Computed values

With HSE06, we obtain for a (100) slab of SrS₃ (strontium trisulfide) (P4̄2₁m) (16.6 Å slab) an ionization potential of 5.86 eV.

Calculations on a (112̄0)-oriented Br₆K₃La surface (R3̄) (12.4 Å slab) with r2SCAN yield an ionization potential of 6.34 eV.

Calculations on a (100) slab of AcOCl (actinium oxychloride) (P4/nmm) (8.4 Å slab) with HSE06 yield an ionization potential of 6.24 eV.

With r2SCAN, we obtain for a (010)-oriented Ga₂In₂STe₅ surface (Cm) (6.2 Å slab) (remark: doubtful: the cells may differ in a second way, such as a distortion that only some of them made, so their differences needn't come from the stated change) an ionization potential of 5.42 eV.

With r2SCAN, we obtain for a (100)-oriented AsBa₂BiHg surface (Cmc2₁) (4.8 Å slab) an ionization potential of 2.54 eV.

With PBEsol, we obtain for a neutral Br vacancy (next to 3 V) in a sheet of V2CdBr6 (27-atom cell) (remark: not the ground state) an ionization potential of 4.44 eV.

With HISS, we obtain for the (010) surface of PbSnSTe (Cm) (4.3 Å film) an ionization potential of 5.30 eV.

Calculations on the (010) surface of Li2PbGeS3Se (Cm) (9.2 Å film) with PBEsol yield an ionization potential of 5.15 eV.

With LDA, we obtain for a sheet of Hf2TiS5Se (Cm) (1 layer) an ionization potential of 6.09 eV.

Calculations on a (010)-oriented FLa₂NSe surface (C2/m) (8.1 Å slab) with PBEsol yield an ionization potential of 3.91 eV.

Calculations on a (010)-oriented HgPb₅Te₆ surface (C2/m) (13.5 Å slab) with HSE06 yield an ionization potential of 4.89 eV.

With LDA, we obtain for a (112̄0)-oriented Br₆CsSbSr surface (P312) (15.2 Å slab) (remark: doubtful: the cells may differ in a second way, such as a distortion that only some of them made, so their differences needn't come from the stated change) an ionization potential of 6.54 eV.

Calculations on a (100)-cut slab of H₂INa₃ (thickness: approx. 9 Å, indexing: ordered cell, substitution: Ag for outermost Na) with PBEsol+D3(BJ) yield an ionization potential of 5.38 eV.

With HLE16, we obtain for a (112̄0)-oriented Br₆GeRbSb surface (P312) (3.6 Å slab) an ionization potential of 7.83 eV.

Calculations on a (100) film of InP (about 14 Å thick) with LDA yield an ionization potential of 5.46 eV.

Calculations on the (010) surface of MgMnBi2S4Br2 (C2/m) (7.8 Å film) with PBEsol (remark: not the ground state) yield an ionization potential of 5.07 eV.